Compound  Symmetry  System  Theory  Remark  A_iso(⁶⁹Ga) [MHz]  Anisotropic part (A∥ − a_iso)/2 of the ⁶⁹Ga hyperfine interaction [MHz]
zinc-blende GaAs  F-43m  Mn on Ga's site, charge 0, spin 2, about C3v symmetry, nucleus: Ga with 4 As at 2.43 to 2.46 Å, 4.04 Å from the atom with the most spin, mean of 6 alike  r²SCAN on HSE06 geometries  the isotropic part lacks core polarization; in a test radical the isotropic part was over 25% off the all-electron value  20.4  0.90